| Compound | Space group | System | Theory | Vibrational energy ħω of P in the fixed host (lowest of three modes) [meV] | Vibrational energy ħω of P in the fixed host (middle of three modes) [meV] | Vibrational energy ħω of P in the fixed host (highest of three modes) [meV] |
|---|---|---|---|---|---|---|
| Ni2Al3 | P-3m1 | P migration by the interstitial mechanism, at rest P takes a site of Al and pushes that atom out, at the highest saddle for diffusion in three dimensions, P next to 4 Ni and 5 Al, host Al/Ni displaced off the lattice sites | r2SCAN | 26 | 29 | 39 |
| IrSi (iridium monosilicide) | Pnma, No. 62 | P bound to the Ir vacancy, P next to 5 Ir, one Si atom moved from its own site to a site of Ir | r2SCAN | 33 | 50 | 51 |